First-principles data

At the DFT (r2SCAN) level, TaCoNi2 in Amm2 (+1.5% biaxial strain in the (001) plane) shows a distance from nickel to the furthest atom in its first coordination sphere of 2.774 Å and a lattice strain perpendicular to the (001) planes of -1.163 %.
At the DFT (PBEsol) level, AlFeLi2O4 in Pmn2_1, no. 31 shows a magnetic moment per atom of 0.6 Bohr magnetons per atom.